Be<sub>19</sub>CrO<sub>20</sub> [P-4m2] by r2SCAN+U -> min. optical phonon freq. 30 cm^-1
Sr<sub>3</sub>Ga<sub>4</sub>Al<sub>3</sub>Ge<sub>16</sub> [P-43n] by r²SCAN -> min. optical phonon freq. 12 cm^-1, highest zone-centre vibrational wavenumber excluding the longitudinal-optical (LO) shift 321 cm^-1, in-phase vibration frequency of Sr and its periodic replicas 39 cm^-1
NbVO<sub>5</sub> [P2<sub>1</sub>/c] by r2SCAN+U+rVV10 -> min. optical phonon freq. 39 cm^-1, wavenumber of the highest vibrational mode at the Brillouin zone center with TO–LO splitting 1044 cm^-1, spectral width with ε′ < 0 between 770 and 1250 cm⁻¹ 187 cm^-1
Na<sub>2</sub>MgMnF<sub>6</sub> [Pna2<sub>1</sub>] by r2SCAN+U -> min. optical phonon freq. 60 cm^-1